First-principles data

* a-Ta2O5, one H2 molecule, min.-energy site, 1 cell, d(center–nearest atom) = 2.66 Å in pristine glass, min. contact d(H···O) = 2.41 Å: rev-vdW-DF2 on r2SCAN+rVV10 geometries (remark: not checked against measurements; a learned potential made the glass) E_sol (vs. free gas, < 0 if bound) -0.08 eV
* formation of [Ge(C2H3O2)(OH)5]²⁻ from [Ge(OH)6]²⁻ and C2H4O2 in aqueous solution with release of H2O, ligand, in any protonation state: acetate: r2SCAN-D4/SMD//B3LYP-D4 with no outer waters (remark: not checked against measurements, and ωB97M-V/SMD's mean absolute error on binding constants is 8.1 log units) log K at 25 °C 7.1
* β-Ga2O3 (C2/m), N on O's site, threefold (two tetrahedral Ga neighbors) O site, charge +1, N relaxed off the site, no free-carrier scattering, 1e20 defects/cm³, averaged over directions: HSE06 (partly with r2SCAN force constants) + T-matrix and Boltzmann transport (remark: the same calculation in r2SCAN missed its lab check on dopants that give free carriers; the defect's scattering is probably a little low; probably a little high, from the phonon mesh) suppression of the phonon thermal conductivity at 300 K 9.3 %, increase in thermal resistivity at 300 K 6.3 m K/kW
* isolated system of one neutral sulfur atom and one neutral technetium atom, lowest electronic state found, relative to the separated-atom limit: scalar-relativistic r2SCAN (remark: not checked against measurements) pair potential V(r) at r = 0.25 Å 7501.0 eV, pair potential V(r) at r = 0.3 Å 4935.5 eV, pair potential V(r) at r = 0.35 Å 3438.7 eV, pair potential V(r) at r = 0.4 Å 2431.9 eV, pair potential V(r) at r = 0.45 Å 1731.5 eV, pair potential V(r) at r = 0.5 Å 1265.8 eV
* originally bare m-HfO2(-111) slab with 1.5 S atoms/nm² substituted on O sites, A = 1.31 nm² per surface cell: RPBE//r2SCAN+rVV10 shift of the vacuum level from the unmodified surface, relative to the potential deep in the slab 0.48 eV
* SiO2 on (111) silicon, Si atom (bonded to 1 H at 1.71 Å and 4 Si at 2.35 to 2.54 Å; bonded to the added H; 3.6 Å into the Si from the interface) at interstitial H (charge -1; 3.0 Å into the Si from the interface) in a stack: HSE06 ΔSCF (remark: atoms' shifts narrowly missed their lab check; one small model of the interface; the frozen core made Si's shifts 12% too large in test molecules) Si 2p core-level shift (CLS) referenced to the same atom in the defect-free cell -0.49 eV
* a-In–Ga–Zn–O with cation ratio In:Ga:Zn = 10:1:1, In atom (bonded to 6 O; 3.73 Å from the defect) at an O vacancy holding one H (charge +1; as H on metal; the missing O was bonded to 4 In; nearest metals In at 2.2 Å, In at 2.2 Å, In at 2.3 Å, In at 2.3 Å and In at 3.4 Å): r²SCAN (remark: not checked against measurements; a learned potential made the glass; without the cell's charged background, about 0.2 eV higher per unit of positive charge; with the core hole its sign may differ) initial-state contribution to the In 1s binding energy shift from the average over In atoms in the defect-free film -0.24 eV, ΔE_B(In 1s, initial state) with respect to the same site in the defect-free cell 0.31 eV
* sliding α-In2Se3 vdW bilayer (outer cation planes fourfold coordinated, initial stacking AbBcA BaCcB, final stacking AbBcA CbAaC), layers pressed together at 8 GPa, registry given from bottom to top, anions as capital letters: DFT-LDA (remark: not checked against measurements; a layer's own planes slip at some shifts, so it may keep its form only by symmetry; the stacking is a saddle in r2SCAN+rVV10 once the layers' own planes may shear) a (fixed at the monolayer value) 3.982 Å
* elementary step CH3NC(CH3)(O)NCH3* + * → CH3NC(CH3)O* + CH3N* on Ru(0001): r2SCAN+rVV10//rev-vdW-DF2 (remark: the same calculation in rev-vdW-DF2 missed its lab check) forward activation barrier from the adsorbed reactant 0.29 eV
* Te vacancy filled by CH in a freestanding 2H-MoTe2 monolayer: rev-vdW-DF2 (remark: a carrier spreads over the cell; not checked against measurements) formation energy when neutral (from graphite, H2 gas and solid Te) 1.79 eV
* amorphous Ru70Ta30 with one added W atom, relaxed from the largest voids, site-averaged: RPBE on r2SCAN geometries (remark: not checked against measurements; a learned potential made the glass) E_sol (ref. bulk W) 0.28 eV
* a-Ga-Zn-O (cation ratio Ga:Zn = 1:1), O atom (bonded to 1 Ga and 3 Zn; 3.24 Å from the defect) at an O vacancy (charge 0; the missing O was bonded to 2 Ga and 1 Zn; nearest metals Ga at 1.4 Å, Zn at 1.8 Å, Ga at 2.1 Å, Ga at 3.3 Å and Zn at 3.3 Å): HSE06 on r2SCAN geometries (remark: such values missed their lab check; a learned potential made the glass) electric quadrupole coupling constant C_Q of the O-17 nucleus -3.62 MHz